## RbIr2F11 (Ibam)
DFT (r2SCAN) results
principal EFG component Vzz at the Rb site: 1.56 ×10²¹ V/m²
EFG asymmetry parameter η at the Rb site: 0.96
magnitude of e²qQ/h at the Rb site: 5.04 MHz
maximum rubidium nuclear quadrupole resonance (NQR) frequency: 2.88 MHz

## Os3RbO9 (P6/mmm)
DFT (r2SCAN) results
E_f: -1.27 eV per atom

## RbTlHg2Br6 (C2/c)
r2SCAN+rVV10 results
Rb 4p orbital occupancy per atom: 6.0
occupied Rb 4p band centre relative to the VBM: -9.34 eV
Tl 6s orbital occupancy per atom: 2.0
occupied Tl 6s band centre relative to the VBM: -3.23 eV
Tl 6p orbital occupancy per atom: 0.8
Hg 5d orbital occupancy per atom: 10

## C14H17NO (P-1)
r2SCAN+rVV10 results
E_above_hull: 175 meV/atom
E_coh per atom: 4.79 eV per atom
density: 1.31 g/cm3

## V2PdC (R-3m)
DFT (r2SCAN) results
ε2^inter(3 eV): 18
ε2^inter(5 eV): 11

## La2OSeF2 (R-3m)
DFT (r2SCAN) results
Pugh's ductility index (B/G): 2.06
longitudinal elastic wave velocity (vl): 5.12 km s⁻¹
transverse wave speed cT: 2.78 km s⁻¹
Debye sound velocity vD: 3.10 km s⁻¹
characteristic Debye temperature Θ: 349 K
minimum lattice thermal conductivity κ_min: 0.85 W m-1 K-1

## Au3Ba2As (Fmmm)
DFT (r2SCAN) results
Fermi-level density of states: 0.31 per eV per atom

## Li3CmBi2 (P-3m1)
hybrid DFT (HSE06) results
calculated bandgap Eg for a single spin orientation: 0.97 eV